Simulation summary

wurtzite ZnS (space group P63mc), +2% biaxial strain in the (10-10) plane, other dimensions held by Stillinger-Weber (force field) => E<sub>strain</sub> 7.593 meV atom⁻¹, avg. in-plane stress (+ = tension) 2.928 GPa
rhombohedral Cu<sub>5</sub>Ge (space group No. 155), under biaxial strain of +1.6% in the (0001) plane by DFT-r2SCAN => mean density of states in a window of roughly ±0.2 eV centred on E<sub>F</sub> 0.294 states/eV per atom, E<sub>strain</sub> 5.009 meV atom⁻¹, avg. in-plane stress (+ = tension) 3.918 GPa
monoclinic Ge<sub>4</sub>Mn<sub>3</sub>Ti<sub>5</sub> (space group No. 12) by mBEEF (remark: doubtful: it includes the strain energy of another functional's geometry) => alloy formation enthalpy from the I4/mmm parent compounds Mn<sub>2</sub>Ge and Ti<sub>2</sub>Ge -139.6 meV atom⁻¹
tetragonal O<sub>2</sub>Pb (space group No. 141), +3% biaxial strain in (100), no Poisson relaxation by DFT (LDA) => min. optical phonon freq. at Γ (imag. as negative) 53.26 cm-1
monoclinic HfPt<sub>10</sub>Ta (space group No. 12), under biaxial strain of -2% in the (001) plane by CHGNet 0.3.0 (machine-learned potential) => atomic volume 16 Å³ per atom
orthorhombic InKSe (space group No. 63) by DFT-PBEsol => polycrystalline shear modulus in the Voigt-Reuss-Hill approximation 6.83 GPa, E<sub>Hill</sub> 18.99 GPa, Poisson's ratio (Voigt–Reuss–Hill average) 0.390
orthorhombic C<sub>4</sub>HfMo<sub>3</sub> (space group No. 65) by PET-OMat-S (machine-learned potential) => ΔH<sub>f</sub> -0.2 eV per atom
tetragonal Mo<sub>2</sub>NZr (space group No. 129) by PET-MAD-S 1.6 (machine-learned potential) => polycrystalline shear modulus in the Voigt-Reuss-Hill approximation 120.8 GPa, E<sub>Hill</sub> 305.8 GPa, c<sub>11</sub> 382.0 GPa, c<sub>12</sub> 147.1 GPa, c<sub>13</sub> 131.3 GPa, c<sub>33</sub> 376.4 GPa
orthorhombic Br<sub>2</sub>IK<sub>2</sub>Na (space group No. 71) by DFT-r2SCAN => atomic volume 35 Å³ per atom
tetragonal AlIr<sub>2</sub>SiSr<sub>2</sub> (space group No. 99) by mBEEF => atomic volume 24 Å³ per atom
CoPt2Sn (space group P4/mmm) by PET-OMat-S (machine-learned potential) (remark: not the ground state) => atomic volume 16 Å³ per atom
triclinic CsS<sub>3</sub>Si (space group No. 2) by PET-OMat-S+D3(BJ) (machine-learned potential) (remark: without LO-TO splitting) => highest optical phonon frequency at Γ 555 cm-1
rhombohedral RbSeTeY (space group No. 160) by PET-MAD-S 1.6 (machine-learned potential) => ΔH<sub>f</sub> -1.9 eV per atom
ZnSiN2 (space group R-3m), +1% uniaxial strain along [11-20], other dimensions held by DFT (LDA) => E<sub>strain</sub> 1.491 meV atom⁻¹, uniaxial normal stress (compression negative) 5.612 GPa
trigonal AlIn<sub>2</sub>NSb<sub>2</sub> (space group No. 156) by WC => theoretical VBM–CBM gap 0.0 eV
orthorhombic As<sub>3</sub>GaIn<sub>4</sub>P<sub>2</sub> (space group No. 44), under biaxial strain of +3% in the (001) plane by SevenNet-l3i5+D3(BJ) (machine-learned potential) => atomic volume 27 Å³ per atom